First-principles data

formula & space group & method & result & experiment \\
\hline
Cs3VTe4 & Pnma, #62 & r²SCAN+rVV10 & calculated band gap 1.14 eV & - \\
Ta7MoSi16 (001) & P222, #16 & r²SCAN & surface energy 2.23 J/m² & - \\
IrSiS & P21/c, #14 & r²SCAN+rVV10 & density 8.83 g/cm³; energy above competing phases -35 meV/atom; cohesive energy 5.89 eV/atom & - \\
Na2HI & P4/nmm, #129 & HSE & calculated least direct gap 5.12 eV; calculated band gap with spin-orbit coupling 4.89 eV & - \\
MgZn2As2 & P-3m1, #164 & r²SCAN & binding energy of a hydrogen-like donor 3.5 meV; orbital radius of a hydrogen-like donor 70.6 Å; static permittivity that screens a point charge 28.7 & - \\
Ta4CN3 (10-10) & P-6m2, #187 & r²SCAN & surface energy 2.79 J/m² & - \\
Li2(NH3)Te & C2/m, #12 & vdW-DF3-opt2 & net moment 0.00 μB per atom & - \\
NbS2I2 & C2/m, #12 & G0W0 from r²SCAN (with r²SCAN's spin-orbit coupling added) & calculated least direct gap by G0W0 with spin-orbit coupling 2.53 eV; calculated excess of the least direct gap over the band gap by G0W0 with spin-orbit coupling 0.06 eV & - \\
ThNbC2 & Pnma, #62 & r²SCAN & calculated band gap 0.00 eV & - \\
Sc4TaC4 & R-3m & r²SCAN & density 5.31 g/cm³; energy above competing phases 38 meV/atom; cohesive energy 6.73 eV/atom; states at Fermi level 0.31 per eV per atom & - \\
Al2SiO5 & Pnnm & HSE & calculated least direct gap 6.86 eV; density 3.15 g/cm³; energy above competing phases -3 meV/atom & band gap = 9.2 eV (andalusite, 300 K, normal-incidence specular reflectance), density = 3.2 g/cm³ (andalusite, approximate) \\
CaAs2O6 & P-31m, #162 & HSE & calculated least direct gap 6.01 eV; calculated band gap with spin-orbit coupling 5.71 eV & - \\